Calculated properties

RPBE predicts that Ru diffusing along the (10-13) grain boundary with symmetric tilt about [1-210] in hexagonal close-packed Ru (remark: the same calculation in r2SCAN missed its lab check) has a formation energy of the Ru vacancy of 1.87 eV and a formation energy of the Ru self-interstitial of 4.11 eV.